{"formula": "clean GaP(110) slab", "case": "etch step *Ga + *PH2 + HCl(g) → *Ga-Cl + PH3(g) (HCl turning PH2 into PH3; once the site has reacted with 2 HCl), periodic surface cell, 1.25 nm² in area", "xc": "HSE06-D3(BJ)//r²SCAN+rVV10", "remark": "not checked against measurements; a lower path may exist; the saddle may be that of another motion", "activation barrier (from the adsorbed state) [eV]": 0.83, "transition-state energy (relative to the separated reactants) [eV]": 0.38, "reverse barrier (from the adsorbed state) [eV]": 0.79}
{"formula": "monoclinic ZrO2", "sg": "P21/c, #14", "case": "La–Si complex (La(Zr)–Si(Zr)), charge 0, spin 1/2, about C1 symmetry, nucleus: La with 8 O at 2.22 to 2.94 Å, part of the defect, 4.59 Å from the atom with the most spin", "xc": "PBEsol on HSE06 geometries", "remark": "a lower, rearranged state exists; the isotropic part lacks core polarization", "isotropic ¹³⁹La hyperfine coupling a [MHz]": 15.1, "axial ¹³⁹La hyperfine coupling b (A∥ = a + 2b) [MHz]": 12.7}
{"formula": "TiSi2", "sg": "Cmcm", "case": "Ge on Si's site, the lowest of the inequivalent sites, rich limits set by the pure elements or spontaneous vacancies, ignoring other compounds", "xc": "optB86b-vdW on r²SCAN geometries", "remark": "not checked against measurements", "solution energy (Ti-rich, Ge from bulk Ge) [eV]": -0.58, "solution energy (Si-rich, Ge from bulk Ge) [eV]": 0.26}
{"formula": "H2* on Al-terminated Al3Ti(110) precovered by CH3* at 8.6 nm⁻²", "case": "slab area 1.4 × 10⁻¹⁴ cm² per cell", "xc": "rev-vdW-DF2", "remark": "the layer has a lower arrangement that the search missed; the layer is metastable", "H-H bond length within the adsorbate [Å]": 0.75}
{"formula": "intermediate of acidic H3O⁺ hydrolysis breaking the Ge–Si bond of the SiGe model cluster GeH(OH)2-SiH3 in water", "case": "3 further explicit waters, etchant at 1 mol/L, dissociative path; at this point: with the bond broken and nothing in its place", "xc": "B3LYP-D4/C-PCM", "Ge-Si distance (bond to the leaving group) [Å]": 3.282}
{"formula": "Si", "case": "Sn–Te complex (Sn(Si)–Te(Si)), N↑ − N↓ equivalent to 0 μB at q = +2 and 1 μB at q = +1", "xc": "r2SCAN", "remark": "depends on the cell's size; such values missed their lab check", "relaxation energy (charge +2, from the geometry of charge +1) [eV]": 0.03, "Huang Rhys factor (charge +2, from the geometry of charge +1)": 1.4, "effective phonon energy (charge +2, along the +2/+1 configuration coordinate) [meV]": 21, "relaxation energy (charge +1, from the geometry of charge +2) [eV]": 0.03, "Huang Rhys factor (charge +1, from the geometry of charge +2)": 1.3, "effective phonon energy (charge +1, along the +2/+1 configuration coordinate) [meV]": 19}
{"formula": "the reaction CH3CH(CH3)OH* → CH3CH(CH2)OH* + H* on Mo(110) precovered with 2.7 CH2CHCH2 per nm²", "case": "1.12 nm² cell", "xc": "rev-vdW-DF2", "remark": "this method missed its lab check on clean surfaces' barriers; any barrier to entering the layer is left out", "energy of the transition state relative to the gas-phase reactant [eV]": 0.30}
{"formula": "lattice diffusion of Au in Cu", "xc": "RPBE", "remark": "the same calculation in r2SCAN missed its lab check", "activation energy including any defect formation [eV]": 1.57}
{"formula": "Ti3AlC(001)/a-HfO2/Ti3AlC(001) MIM structure", "case": "added O atom (bonded to 1 Al at 1.84 Å and 4 Ti at 2.03 to 2.08 Å; 4.0 Å into the electrode from the electrode's outer plane) at interstitial O (4.0 Å into the electrode from the electrode's outer plane) in a stack", "xc": "PBEsol ΔSCF on r²SCAN geometries", "remark": "atoms' shifts narrowly missed their lab check; one small model of the interface; the stack's own moments are left out", "core-level O 1s binding energy (from the Fermi level, calibrated to one measured line) [eV]": 531.80}
{"formula": "hydroxylated (0001) surface of hexagonal La2O3 with 10.0 OH groups per nm²", "case": "Al atom (in C2H6Al; bonded to 2 C, and to 2 O of the surface) of the adsorbed product of the step O-H* + AlMe3 → O-AlMe2* + CH4, surface concentration Γ = 0.83 nm⁻²", "xc": "PBEsol ΔSCF on r²SCAN+rVV10 geometries", "remark": "not checked against measurements; one of several forms of this termination; the surface is metastable, as it has a lower form; the product may have lower forms; a little less sure, as it converged slowly", "core-level Al 2p3/2 binding-energy shift (relative to Al bonded to 3 C in gaseous AlMe3) [eV]": -3.18}
{"formula": "unsupported 5-cation-layer HfO2 (101) slab cleaved from the tetragonal P42/nmc phase", "case": "indices based on a 3.6 × 3.6 × 5.2 Å unit cell, F substituted for 2 O per 45 Å² on each face, 2 F per O removed", "xc": "one-shot HSE06 on r²SCAN+rVV10 orbitals and geometries", "remark": "not checked against measurements; the bare film is only metastable; it may have no barrier to the lower form; only metastable", "energy change from the bare film (per O replaced by 2 F, taking up HF and giving off H2O, negative if favorable) [eV]": -2.106, "change in ionisation energy from the bare film (from the bulk band edge, mean of both faces) [eV]": 1.54}
{"formula": "Ga(CH3)2F + HF → Ga(CH3)F2 + CH4 TS (protolysis, gas phase)", "case": "singlet pathway", "xc": "ωB97X-D3(BJ)", "Ga-C distance (breaking bond) [Å]": 2.12, "Ga-C Mayer bond order (breaking bond)": 0.66, "H-F distance (breaking bond) [Å]": 1.15, "H-F Mayer bond order (breaking bond)": 0.45, "Ga-F distance (forming bond) [Å]": 2.02, "Ga-F Mayer bond order (forming bond)": 0.45}
{"formula": "SiO2/GaN stack with interfaces on the polar GaN faces", "case": "N atom (bonded to 1 Si at 1.89 Å and 3 Ga at 1.95 to 2.00 Å; bonded to the added Si; 1.3 Å into the GaN from the interface at the Ga face (0001) of GaN) at a Ga dangling bond (backed by three N) with Si in place of the Ga (charge 0; 0.6 Å into the GaN from the interface at the Ga face (0001) of GaN) in a stack", "xc": "HSE06 ΔSCF", "remark": "atoms' shifts narrowly missed their lab check; one small model of the interface", "core-level N 1s binding-energy shift (relative to the mean line inside the GaN without the defect) [eV]": -0.28}
{"formula": "SiHCl(a) → SiH(a) + Cl(a) on the Rh(100) facet", "xc": "RPBE//rev-vdW-DF2", "remark": "not checked against measurements", "reaction energy (each species adsorbed separately) [eV]": -1.14}
{"formula": "Ge(111), with one F on each top Ge atom", "case": "etch step (*Ge)3GeF + H(g) → (*Ge)2GeHF + *Ge• (H• breaking the Ge-Ge back bond), 1.25 nm² cell", "xc": "rev-vdW-DF2//r²SCAN+rVV10", "remark": "not checked against measurements; a structure isn't fully relaxed", "reaction energy (from the separated reactants to the product) [eV]": -1.26}
{"formula": "a single O adatom on bare β-Mo2N(001)", "xc": "r²SCAN+rVV10", "remark": "this method missed its lab check on barriers; the slab's magnetism may be an artefact", "hopping diffusion barrier in the easiest direction [eV]": 0.334, "hopping diffusion barrier in the second easiest direction [eV]": 0.510}